orthorhombic SrCa3Te2S2 (space group Cmmm), +0.75% (001) biaxial strain | DFT-PBEsol | calculated lowest direct band-gap energy E_dir: 1.653 eV
orthorhombic BaAl2S2Se2 (space group Cccm) | PBEsol+D3(BJ) | calculated bandgap: 3.37 eV
In2Ga2AsSb3 (space group Pmm2) | SG4 | lowest zone-center optical phonon frequency (negative if imaginary): 32.42 cm^-1
orthorhombic SrAlGaSe4 (space group Ama2) | SOGGA11 | heat of formation: -1.09 eV per atom